Computed values

Calculations on a hydroxyl's O at an O vacancy holding two H (charge +2) in amorphous In-Zn-O with In:Zn = 1:1 with HSE06 on r²SCAN geometries (remark: such values missed their lab check; a learned potential made the glass; some sites aren't minima in HSE06) yield a site-averaged magnitude of C_Q for ¹⁷O (4 sites) of 5.07 MHz, a minimum magnitude of the ¹⁷O quadrupolar coupling constant C_Q over 4 sites of 4.04 MHz, a greatest magnitude of C_Q = e²qQ/h for ¹⁷O among 4 sites of 5.85 MHz and a variability (1 SD) in the magnitude of the ¹⁷O QCC (C_Q) across 4 sites of 0.82 MHz.

Calculations on a hydroxyl's O at interstitial H (charge -1; with two electrons trapped on metals) in amorphous phase of In-Ga-Zn-O with 5:1:6 cation stoichiometry with LAK on r²SCAN geometries (remark: such values missed their lab check; a learned potential made the glass; most sites may ionize in a larger cell; some sites aren't minima in HSE06; most sites include a lasting rearrangement of the glass; most sites are probably less stable than at charge +1) yield a site-averaged magnitude of C_Q for ¹⁷O (16 sites) of 5.50 MHz, a minimum magnitude of the ¹⁷O quadrupolar coupling constant C_Q over 16 sites of 3.11 MHz, a greatest magnitude of C_Q = e²qQ/h for ¹⁷O among 16 sites of 7.01 MHz, a variability (1 SD) in the magnitude of the ¹⁷O QCC (C_Q) across 16 sites of 1.15 MHz, a mean abs(C_Q) of ¹⁷O bonded to 2 In and 1 Zn (4 sites) of 5.51 MHz and a mean abs(C_Q) of ¹⁷O bonded to 1 In and 1 Zn (5 sites) of 5.68 MHz.

With r²SCAN, we obtain for the O atom (of those within 4 Å) whose 1s level changes most at an O vacancy (charge +2) in InGaZnO4 in a low-density amorphous state at 5.24 g/cm³ (remark: such values missed their lab check; a learned potential made the glass; some sites aren't minima in HSE06; most sites include a lasting rearrangement of the glass) a site-averaged magnitude of C_Q for ¹⁷O (32 sites) of 4.43 MHz, a minimum magnitude of the ¹⁷O quadrupolar coupling constant C_Q over 32 sites of 1.90 MHz, a greatest magnitude of C_Q = e²qQ/h for ¹⁷O among 32 sites of 7.07 MHz, a variability (1 SD) in the magnitude of the ¹⁷O QCC (C_Q) across 32 sites of 1.50 MHz, a mean abs(C_Q) of ¹⁷O bonded to 1 Ga and 2 Zn (3 sites) of 5.60 MHz and a size of the quadrupole coupling C_Q of ¹⁷O (mean over the 3 sites where it's bonded to 2 In, 1 Ga and 1 Zn) of 2.82 MHz.

With LAK on r²SCAN geometries, we obtain for a hydroxyl's O at interstitial H (charge -1; with two electrons trapped on metals) in amorphous phase of In-Ga-Zn-O with 2:1:1 cation stoichiometry (remark: such values missed their lab check; a learned potential made the glass; most sites may ionize in a larger cell; some sites aren't minima in HSE06; most sites include a lasting rearrangement of the glass; most sites are probably less stable than at charge +1) a mean abs(C_Q) of ¹⁷O bonded to 1 In and 1 Ga (4 sites) of 5.50 MHz, a size of the quadrupole coupling C_Q of ¹⁷O (mean over the 3 sites where it's bonded to 1 In, 1 Ga and 1 Zn) of 6.04 MHz and a mean abs(C_Q) of ¹⁷O bonded to 1 In and 2 Zn (3 sites) of 4.30 MHz.